r2SCAN gives GaKP4O12 (No. 12) an electron density of states mass of 0.60 m_e, an effective density of conduction states at 300 K of 1.2e+19 per cm³, a distance to the next conduction band of 0.88 eV, a hole mass of 10 m_e, a hole density of states mass of 6.8 m_e and an effective density of valence states at 300 K of 4.5e+20 per cm³. r2SCAN gives BaLa2(TeO6)(O2) (P-1) an electron density of states mass of 0.72 m_e, an effective density of conduction states at 300 K of 1.5e+19 per cm³, a distance to the next conduction band of 1.45 eV, a hole mass of 5.5 m_e, a hole density of states mass of 5.6 m_e and an effective density of valence states at 300 K of 3.3e+20 per cm³. r2SCAN+rVV10 predicts that AuKCl4 (No. 14) has an electron density of states mass of 1.1 m_e, an effective density of conduction states at 300 K of 2.8e+19 per cm³, a distance to the next conduction band of 0.26 eV, a hole mass of 4.2 m_e, a hole density of states mass of 4.7 m_e and an effective density of valence states at 300 K of 2.5e+20 per cm³. r2SCAN predicts that Ta2Ca3O8 (No. 88) has an electron density of states mass of 9.6 m_e, an effective density of conduction states at 300 K of 7.4e+20 per cm³, a distance to the next conduction band of 0.00 eV, a hole mass of 14 m_e, a hole density of states mass of 11 m_e and an effective density of valence states at 300 K of 9.1e+20 per cm³. r2SCAN+U+rVV10 gives Mn3Tl2Br8 (No. 12) an electron density of states mass of 4.8 m_e, an effective density of conduction states at 300 K of 2.7e+20 per cm³, a distance to the next conduction band of its spin of 0.01 eV, a hole mass of 2.7 m_e, a hole density of states mass of 3.4 m_e and an effective density of valence states at 300 K of 1.6e+20 per cm³. r2SCAN predicts that PrB2O4Cl (No. 2) has an electron density of states mass of 4.4 m_e, an effective density of conduction states at 300 K of 2.3e+20 per cm³, a distance to the next conduction band of 0.11 eV, a hole mass of 2.5 m_e, a hole density of states mass of 6.1 m_e and an effective density of valence states at 300 K of 3.8e+20 per cm³. r2SCAN+U predicts that MgSc2MoO6 (P1) has an electron density of states mass of 7.3 m_e, an effective density of conduction states at 300 K of 4.9e+20 per cm³, a distance to the next conduction band of its spin of 0.86 eV, a hole mass of 17 m_e, a hole density of states mass of 15 m_e and an effective density of valence states at 300 K of 1.5e+21 per cm³. r2SCAN+rVV10 gives Mg2CaCs3Br9 (No. 164) an electron density of states mass of 0.34 m_e, an effective density of conduction states at 300 K of 5.1e+18 per cm³, a distance to the next conduction band of 1.13 eV, a hole mass of 1.6 m_e, a hole density of states mass of 6.2 m_e and an effective density of valence states at 300 K of 3.9e+20 per cm³. r2SCAN+rVV10 predicts that WMoTe3Se (P-6m2) has an electron density of states mass of 0.94 m_e, an effective density of conduction states at 300 K of 2.3e+19 per cm³, a distance to the next conduction band of 0.71 eV, a hole mass of 0.85 m_e, a hole density of states mass of 1.3 m_e and an effective density of valence states at 300 K of 3.8e+19 per cm³. r2SCAN+rVV10 predicts that ZrHfBa2Se6 (No. 225) has an electron density of states mass of 0.95 m_e, an effective density of conduction states at 300 K of 2.3e+19 per cm³, a distance to the next conduction band of 0.00 eV, a hole mass of 0.77 m_e, a hole density of states mass of 2.1 m_e and an effective density of valence states at 300 K of 7.9e+19 per cm³. r2SCAN+U predicts that Cr2Sr3O8 (No. 5) has an electron density of states mass of 9.1 m_e, an effective density of conduction states at 300 K of 6.9e+20 per cm³, a distance to the next conduction band of its spin of 0.00 eV, a distance to the conduction bottom of the other spin of 0.88 eV, a hole mass of 5.0 m_e and a hole density of states mass of 4.7 m_e. r2SCAN predicts that SiO2 (Imma) has an electron density of states mass of 0.63 m_e, an effective density of conduction states at 300 K of 1.3e+19 per cm³, a distance to the next conduction band of 2.67 eV, a hole mass of 1.9 m_e, a hole density of states mass of 4.1 m_e and an effective density of valence states at 300 K of 2.1e+20 per cm³. r2SCAN+U gives CUBICON-type VNa3P3O9N an electron density of states mass of 27 m_e, an effective density of conduction states at 300 K of 3.6e+21 per cm³, a distance to the next conduction band of its spin of 0.00 eV, a distance to the conduction bottom of the other spin of 1.22 eV, a hole mass of 15 m_e and a hole density of states mass of 8.7 m_e. r2SCAN+rVV10 predicts that C3H5N3O2 (No. 33) has an electron density of states mass of 5.6 m_e, an effective density of conduction states at 300 K of 3.3e+20 per cm³, a distance to the next conduction band of 0.00 eV, a hole mass of 6.2 m_e, a hole density of states mass of 7.6 m_e and an effective density of valence states at 300 K of 5.2e+20 per cm³. r2SCAN+rVV10 predicts that BeBaCl4 (No. 11) has an electron density of states mass of 5.3 m_e, an effective density of conduction states at 300 K of 3.1e+20 per cm³, a distance to the next conduction band of 0.00 eV, a hole mass of 3.7 m_e, a hole density of states mass of 5.7 m_e and an effective density of valence states at 300 K of 3.4e+20 per cm³. r2SCAN predicts that ScBiSr2O6 (No. 148) has an electron density of states mass of 1.3 m_e, an effective density of conduction states at 300 K of 3.9e+19 per cm³, a distance to the next conduction band of 3.23 eV, a hole mass of 2.6 m_e, a hole density of states mass of 10 m_e and an effective density of valence states at 300 K of 8.1e+20 per cm³. r2SCAN+rVV10 gives UAu2K2Se4 (No. 12) an electron density of states mass of 1.7 m_e, an effective density of conduction states at 300 K of 5.4e+19 per cm³, a distance to the next conduction band of its spin of 0.29 eV, a distance to the conduction bottom of the other spin of 0.12 eV, a hole mass of 0.93 m_e and a hole density of states mass of 1.5 m_e. r2SCAN gives MgNbF6 (C2/m) an electron density of states mass of 12 m_e, an effective density of conduction states at 300 K of 1.1e+21 per cm³, a distance to the next conduction band of its spin of 0.00 eV, a distance to the conduction bottom of the other spin of 0.48 eV, a hole density of states mass of 25 m_e and an effective density of valence states at 300 K of 3.2e+21 per cm³. r2SCAN+rVV10 predicts that C16H11BrCl2O2 (No. 2) has an electron density of states mass of 5.1 m_e, an effective density of conduction states at 300 K of 2.9e+20 per cm³, a distance to the next conduction band of 0.18 eV, a hole mass of 15 m_e, a hole density of states mass of 7.4 m_e and an effective density of valence states at 300 K of 5.1e+20 per cm³. r2SCAN predicts that GaSr2GeN (No. 11) has an electron density of states mass of 1.5 m_e, an effective density of conduction states at 300 K of 4.8e+19 per cm³, a distance to the next conduction band of 0.00 eV, a hole mass of 0.22 m_e, a hole density of states mass of 0.56 m_e and an effective density of valence states at 300 K of 1e+19 per cm³. r2SCAN predicts that ErKO2 (No. 166) has an electron density of states mass of 1.5 m_e, an effective density of conduction states at 300 K of 4.5e+19 per cm³, a distance to the next conduction band of 2.62 eV, a hole mass of 1.9 m_e, a hole density of states mass of 4.0 m_e and an effective density of valence states at 300 K of 2e+20 per cm³. r2SCAN+U+rVV10 gives VF4 (No. 65) an electron density of states mass of 11 m_e, an effective density of conduction states at 300 K of 8.7e+20 per cm³, a distance to the next conduction band of its spin of 0.01 eV, a distance to the conduction bottom of the other spin of 0.69 eV, a hole mass of 7.5 m_e and a hole density of states mass of 18 m_e. r2SCAN gives thortveitite-type Lu2Si2O7 an electron density of states mass of 0.49 m_e, an effective density of conduction states at 300 K of 8.5e+18 per cm³, a distance to the next conduction band of 1.51 eV, a hole mass of 3.7 m_e, a hole density of states mass of 4.7 m_e and an effective density of valence states at 300 K of 2.6e+20 per cm³. r2SCAN predicts that Hf2WO12P2 (No. 60) has an electron density of states mass of 7.3 m_e, an effective density of conduction states at 300 K of 5e+20 per cm³, a distance to the next conduction band of 0.00 eV, a hole mass of 13 m_e, a hole density of states mass of 10 m_e and an effective density of valence states at 300 K of 7.9e+20 per cm³. r2SCAN+U predicts that CoO2 (C2/m) has an electron density of states mass of 15 m_e, an effective density of conduction states at 300 K of 1.4e+21 per cm³, a distance to the next conduction band of its spin of 0.01 eV, a hole mass of 5.3 m_e, a hole density of states mass of 11 m_e and an effective density of valence states at 300 K of 8.9e+20 per cm³. r2SCAN predicts that AcLiOS (No. 129) has an electron density of states mass of 0.57 m_e, an effective density of conduction states at 300 K of 1.1e+19 per cm³, a distance to the next conduction band of 0.46 eV, a hole mass of 1.9 m_e, a hole density of states mass of 3.3 m_e and an effective density of valence states at 300 K of 1.5e+20 per cm³. r2SCAN+rVV10 gives LaI2F (No. 160) an electron density of states mass of 1.6 m_e, an effective density of conduction states at 300 K of 5.2e+19 per cm³, a distance to the next conduction band of 0.41 eV, a hole mass of 1.4 m_e, a hole density of states mass of 2.7 m_e and an effective density of valence states at 300 K of 1.1e+20 per cm³. r2SCAN+rVV10 predicts that HgGeS (No. 156) has an electron density of states mass of 0.63 m_e, an effective density of conduction states at 300 K of 1.3e+19 per cm³, a distance to the next conduction band of 1.49 eV, a hole mass of 0.42 m_e, a hole density of states mass of 2.9 m_e and an effective density of valence states at 300 K of 1.2e+20 per cm³. r2SCAN+U predicts that Mn3Si3O10 (C2/c) has an electron density of states mass of 8.2 m_e, an effective density of conduction states at 300 K of 5.9e+20 per cm³, a distance to the next conduction band of its spin of 0.01 eV, a hole mass of 31 m_e, a hole density of states mass of 15 m_e and an effective density of valence states at 300 K of 1.4e+21 per cm³. r2SCAN predicts that SrCuVO5H (No. 19) has an electron density of states mass of 7.1 m_e, an effective density of conduction states at 300 K of 4.8e+20 per cm³, a distance to the next conduction band of its spin of 0.00 eV, a hole mass of 6.2 m_e, a hole density of states mass of 5.0 m_e and an effective density of valence states at 300 K of 2.8e+20 per cm³. r2SCAN+rVV10 predicts that CsSb2S4 (No. 2) has an electron density of states mass of 0.96 m_e, an effective density of conduction states at 300 K of 2.4e+19 per cm³, a distance to the next conduction band of 0.38 eV, a hole mass of 1.3 m_e, a hole density of states mass of 1.5 m_e and an effective density of valence states at 300 K of 4.7e+19 per cm³. r2SCAN+rVV10 gives Rb3Sb2Br9 (No. 14) an electron density of states mass of 2.0 m_e, an effective density of conduction states at 300 K of 6.9e+19 per cm³, a distance to the next conduction band of 0.01 eV, a hole mass of 1.2 m_e, a hole density of states mass of 1.5 m_e and an effective density of valence states at 300 K of 4.6e+19 per cm³.